First-principles data

Q: What does r2SCAN meta-GGA give for PdAuRe2N4 (palladium gold rhenium nitride) (P-6m2, hexagonal) (rich: N)?
A: The γ (most stable face and termination, N-rich limit) is 1.24 J m⁻² and the electron work function for the energetically most favorable surface orientation and termination in the nitrogen-rich limit is 7.42 eV.

Task: estimate the r2SCAN meta-GGA result for Ti2Mo3N6 (titanium molybdenum nitride) (P6_3/mcm, hexagonal) (rich: N).
Answer: γ (most stable face and termination, N-rich limit) 1.75 J m⁻²

Task: estimate the r2SCAN meta-GGA result for B2N2SiZr4 (P-6m2, hexagonal) (rich: N).
Answer: γ (most stable face and termination, N-rich limit) 2.08 J m⁻²

Q: What does r2SCAN meta-GGA give for Zr3AlN (zirconium aluminum nitride) (Cmcm, orthorhombic)?
A: The γ (most stable face and termination, N-rich limit) is 1.81 J m⁻² and the electron work function for the energetically most favorable surface orientation and termination in the nitrogen-rich limit is 3.73 eV.

Q: What does DFT (PBEsol) give for Au2Ti7N6 (P-3m1) (rich: N)?
A: The γ (most stable face and termination, N-rich limit) is 1.06 J m⁻².